First-principles data

zinc-blende InP [F-43m], vacancy of In next to interstitial H, charge -2, C3v symmetry, local vibrational mode: the highest of 3, mainly a stretch of P-H by DFT-r2SCAN → harmonic wavenumber 2358 cm-1, harmonic wavenumber (64-site cell, one k-point) 2371 cm-1, harmonic wavenumber (D in place of the defect's H) 1694 cm-1
am-In₂O₃, In atom (bonded to 5 O at 2.08 to 2.24 Å), sample 2, generated by quenching, no defect introduced by r2SCAN with semicore states (remark: such values missed their lab check, which had only other elements; a learned potential made the glass) → quadrupole coupling C_Q of ¹¹⁵In 415 MHz
the reaction CH3NCH2* → CH3NCH* + H* on Si-terminated Mo3Si(110) by rev-vdW-DF2 (remark: this method missed its lab check) → activation barrier from the adsorbed reactant 0.78 eV, energy of the transition state relative to the gas-phase reactant -0.90 eV
MgF₂ (110), ligand transfer F* + Hacac → acac* + HF, which hands acac to a top Mg atom (originally bonded to 5 F), simulation cell with a 1.58 nm² cross-section parallel to the surface by ωB97M-V//r2SCAN+rVV10 (remark: not checked against measurements) → adsorption energy before reaction (negative if bound) -1.88 eV, reaction energy (from the separated reactants to the adsorbed products, before desorption) 0.15 eV, reaction energy (from the separated reactants to the separated products, in the surface's lowest form found) -0.45 eV
LuNi₄P₂ (lutetium nickel phosphide) [P4₂/mnm], r2SCAN-optimized geometry by DFT-r2SCAN → mean Fermi velocity 2.64 ×10⁵ m/s
the gas-phase dissociation Cu(O2CH) → Cu + O2CH by CCSD(T)//ωB97X-D3(BJ) (remark: not checked against measurements) → bond dissociation energy at 0 K 3.86 eV
Al/Rh-terminated RhAl(110) with one Al atom 2.2 Å below the surface replaced by Ge by BEEF-vdW on rescaled rev-vdW-DF2 geometries (remark: the same calculation in rev-vdW-DF2 missed its lab check on pure metals) → substitution energy (Ge taken from solid Ge, Al returned to solid Al) 1.35 eV, segregation energy (from the like site 4.3 Å deep, negative if this site is favored) -0.26 eV
Zn on Al's site near the interface of amorphous Al2O3 on amorphous InGaZnO4, 1.6 Å into the amorphous Al2O3 from interface 1, at a site bonded to 4 O by HISS (remark: one site in one model; shallow levels aren't counted) → stable charge across the gap of amorphous InGaZnO4 -1 e
ionizing electron–MnBr(CO)₂ collision producing MnBr(CO) + CO⁺ + 2e in the gas phase by ωB97M-V//ωB97X-D3(BJ) (remark: not checked against measurements) → thermochemical threshold energy at 0 K 14.84 eV
surface reaction SiHI₂* → SiHI* + I* on the Si-terminated PtSi(011) surface (axes b < a < c) by r2SCAN+rVV10//rev-vdW-DF2 (remark: the same calculation in rev-vdW-DF2 missed its lab check; the saddle has no imaginary mode on a rigid slab) → activation barrier from the adsorbed reactant 0.21 eV
4H-Ag [P63/mmc] by DFT-r2SCAN (remark: not checked against measurements) → share of the Fermi surface area (open sheets) 100 %
Si₀.₅Ge₀.₅(100)-(2×1), one H per dimer atom, with 1.6 HF nm⁻² adsorbed, simulation cell with a 1.23 nm² cross-section parallel to the surface by RPBE//r2SCAN+rVV10 (remark: a rebuilt layer, which a real surface needn't reach; one random arrangement of the alloy; r2SCAN+rVV10 missed its lab check on level shifts) → shift of the vacuum level from the unmodified surface (against the potential deep in the slab) 0.18 eV
single W adatom on Ru(0001) with Sn in a quarter of its top layer by transition-state theory on PBEsol (remark: not checked against measurements; the added element's arrangement is assumed; the prefactor is assumed, and may be tenfold off) → rate per path of exchange with a surface atom (25 °C) 1.4e-23 s⁻¹, rate per path of exchange with a surface atom (100 °C) 1.8e-16 s⁻¹, rate per path of exchange with a surface atom (250 °C) 2.2e-08 s⁻¹, rate per path of exchange with a surface atom (400 °C) 0.00066 s⁻¹
amorphous SiO2 with 4.1 OH per nm², reaction [C2H3O2]* + Hf(NMe2)4 → NMe2* + [C2H3O2]Hf(NMe2)3 (Hf(NMe2)4 = tetrakis(dimethylamido)hafnium) at a full inhibitor layer of acetic acid (bound by AcOH + OH* → C2H3O2* + H2O; 3.4 per nm²), less one molecule per cell,, 1.45 nm² cell by optB88-vdW//r2SCAN+rVV10 (remark: not checked against measurements; an unconfirmed saddle; one patch of a glass that a learned potential made; the slab has a lower form) → transition-state energy (relative to the separated reactants) -0.83 eV, activation barrier (from the adsorbed state) 0.35 eV
Zr-Ti-Ni compound ZrTi₂Ni₉ [R3̄m], r2SCAN-optimized geometry by PBEsol + Boltzmann transport with a constant mean free path (remark: the same calculation in r2SCAN missed its lab check; the mean Hall coefficient's sign depends on the scattering that is assumed; so anisotropic that a polycrystal's value can lie far from the mean) → ordinary weak-field Hall coefficient at 295 K (negative if electron-like) (field along a) -13.5 ×10⁻¹⁰ m³/C, ordinary weak-field Hall coefficient at 295 K (negative if electron-like) (field along c) 20.0 ×10⁻¹⁰ m³/C, ordinary weak-field Hall coefficient at 295 K (negative if electron-like) (averaged over directions) -2.33 ×10⁻¹⁰ m³/C
clean Si(001)-2×1, strained by −1.5% in its plane, reaction S (adatom) + Si (top layer) → S (top layer) + Si (adatom) (an adatom's exchange into the top layer), 2.29 nm² cell by RPBE//r2SCAN+rVV10 (remark: not checked against measurements; a bare dimer is flat rather than buckled in some state) → reaction energy 0.76 eV, reaction energy (to the product, at the best site found) 0.58 eV
single Al interstitial in amorphous SiOₓ, x = 1.75, q = +2 e, Fermi level in mid-gap, arithmetic mean over the global-minimum sites of the cells by PBEsol on r2SCAN geometries (remark: not checked against measurements; the glass is a bond-switching model) → solution energy (against bulk Al) 4.14 eV, solution energy (against a free Al atom) 0.33 eV
rutile-phase TiO₂ with 1 substitutional S on the O sublattice per 8-formula-unit supercell, stress-free, space group Cm, the ideal rutile cell's axes a ≤ b by DFT (LDA) (remark: the same calculation in r2SCAN+rVV10 missed its lab check; the cell is polar, so this may be a frozen ferroelectric's response; undoped rutile TiO2 comes out much too soft) → soft-mode frequency along a 89 cm-1, soft-mode frequency along b 80 cm-1, soft-mode frequency along c 108 cm-1, soft-mode share of the ionic permittivity along a 0.14, soft-mode share of the ionic permittivity along b 0.11, soft-mode share of the ionic permittivity along c 0.28
regular network Al-O bond near the interface of a-In₃GaZn₂O₈ with an a-Al₂O₃ overlayer, 0.0 Å into the amorphous Al2O3 from interface 1, total charge 0, reaction: among the atoms of Al-O + H2, a step that breaks In-O, In-O, Zn-O, O-Al, O-Al, Al-O and H-H and forms Ga-H, Ga-O, In-H, Zn-O, Zn-O, O-Al, O-H and Al-O by DFT-r2SCAN (remark: one path at one site in one model; a more direct path may be much lower; may include a change elsewhere in the stack; not checked against measurements) → forward barrier 2.56 eV, reverse barrier 2.18 eV
otherwise H-covered Si(001)-2×1, band of the symmetric B-H stretch of BH2 bonded to two Si (one mode per cell) at the reacting site after the step B2H6(g) → BH3* + BH3(g) (at the two atoms of one dimer (bare Si and bare Si)), 2.4 nm² cell by r2SCAN+rVV10 (remark: the product may have lower forms) → harmonic wavenumber 2513 cm-1, anharmonic wavenumber (Morse estimate) 2410 cm-1, harmonic wavenumber with D in place of H 1815 cm-1
bare Cu(100), ordered monolayer of the amine C18H39N (R-NH2 → RNH2*, R = octadecyl), 3.94 molecules per nm², 1 per cell by rev-vdW-DF2 (remark: this kind of calculation missed its lab check; such changes were mostly too negative) → change in work function on coating -2.40 eV
Mo(110) (clean) vs. a-TiO₂ (4.1 OH nm⁻²), initial uptake of MoO2Cl2 after the inhibitor butanal (100 Pa; a full layer wherever it stays), precursor pressure at the surface 10 Pa by transition-state theory on optB88-vdW//r2SCAN+rVV10 (no better than guessing on published processes) (remark: r2SCAN+rVV10 missed its lab check on sticking probabilities; first steps on ideal surfaces, not a film's selectivity; one patch of a glass that a learned potential made; this approach missed its lab check on selectivity; uptake on Mo(110) is rough; uptake on TiO2 is rough) → log10 of the uptake rate on Mo(110) over that on TiO2 (250 °C) -11.6, log10 of the uptake rate on Mo(110) over that on TiO2 (400 °C) -10.2
O-site F dopant in amorphous InGaZnO (In/Ga/Zn = 1/2/1) by HISS (remark: a learned potential made the glass; not checked against measurements; the sites that gave a value needn't be typical) → standard deviation over sites of the reaction energy of filling the O vacancy (from ½F2, charge 0 when empty and +1 when filled, Fermi level at the conduction band minimum) 0.48 eV, standard deviation over sites of the reaction energy of filling the O vacancy (from ½F2, charge +2 when empty and +1 when filled, Fermi level at the conduction band minimum) 0.44 eV
adsorbate-free Ir (111) facet, N atom (bonded to 2 C and Zr, and to Ir of the surface; one of 2 alike) of intact adsorbed Zr(NMe2)4, coverage 0.98 × 10¹⁴ cm⁻² by r2SCAN on r2SCAN+rVV10 geometries → Bader charge of N (ground state) -1.15 e, Bader charge of N (with the core hole, counting its charge) -1.16 e, adsorbate's gain of Bader electrons with the core hole (which overstates the charge transfer) 0.69
wurtzite ZnO(101̄0) (initially clean) at a coverage of 8.9 HCl/nm², simulation cell with a 1.34 nm² cross-section parallel to the surface by r2SCAN+rVV10 (remark: a rebuilt layer, which a real surface needn't reach) → mean Bader charge before the modification (lifted surface Zn bonded to 4 Cl of the added atoms) 1.24 e, mean Bader charge after the modification (lifted surface Zn bonded to 4 Cl of the added atoms) 1.18 e
Zr₂Al₂O₇ in non-crystalline form, one He atom by r2SCAN on r2SCAN+rVV10 geometries (remark: not checked against measurements; a learned potential made the glass) → barrier to permeation (highest point of the easiest path through the glass, relative to the free gas, median over 5 cells) 2.01 eV, barrier to diffusion (highest point of the easiest path through the glass, relative to the lowest site, median over 5 cells) 1.66 eV
gas-phase dissociation ZnMeCl⁺ → ZnMe⁺ + Cl by ωB97M-V//ωB97X-D3(BJ) (remark: not checked against measurements) → dissociation energy at 0 K 1.61 eV
Mo [Im3̄m], freestanding 0.47 nm thick membrane with (100) surface orientation, made, 3 monolayers by PBEsol on rescaled r2SCAN geometries → largest atomic magnetic moment 0.57 μB, lowest atomic magnetic moment (negative if opposed to the largest) -0.08 μB, net sum of the atomic magnetic moments (per 3-atom cell) 1.06 μB
wurtzite ZnO with 33.3% Mg on the cation sublattice, (0001) film, εxx = εyy = +1%, single SQS cell (Zn₃₂Mg₁₆O₄₈), single ferroelectric domain by DFT (LDA) (remark: the same calculation in r2SCAN+rVV10 missed its lab check) → piezoelectric constant d33,f of a clamped film (along its normal) 9.00 pm/V
Na + Rh system (two neutral atoms in free space), ΔE = E_pair − ΣE_atom, lowest electronic state identified by scalar-relativistic MP2 (remark: not checked against measurements) → interaction energy (1.3 Å apart) 19.62 eV, interaction energy (1.4 Å apart) 12.29 eV, interaction energy (1.5 Å apart) 7.857 eV, interaction energy (1.6 Å apart) 5.257 eV, interaction energy (1.8 Å apart) 1.994 eV, interaction energy (2 Å apart) 0.393 eV
interstitial H in the near-interface region of the Al₂SiO₅/GaN(0001) system, 5.1 Å into the GaN from interface 2, the N face, (000-1), of GaN against Al2SiO5, bonded to 1 Ga + 1 N at charge +1, bonded to 3 Ga at charge -1, Fermi level at the VBM of GaN, against H2 molecules by DFT-r2SCAN (remark: one site in one model; not checked against measurements) → formation energy (charge +1) -0.06 eV, formation energy (charge 0) 2.91 eV, formation energy (charge -1) 4.28 eV
bare TiN(100) versus amorphous SiO2 with 4.1 OH per nm², initial uptake of WF6 after the inhibitor aniline (100 Pa; a layer with a one-molecule gap in each cell wherever it stays), precursor at 10 Pa by transition-state theory on r2SCAN+rVV10 (no better than guessing on published processes) (remark: this method missed its lab check on sticking probabilities; first steps on ideal surfaces, not a film's selectivity; one patch of a glass that a learned potential made; the slab has a lower form; this approach missed its lab check on selectivity; uptake on TiN(100) is rough) → log10 of the uptake rate on TiN(100) over that on SiO2 (250 °C) 4.5, log10 of the uptake rate on TiN(100) over that on SiO2 (400 °C) 3.9, log10 of the uptake rate on TiN(100) over that on SiO2 (550 °C) 3.5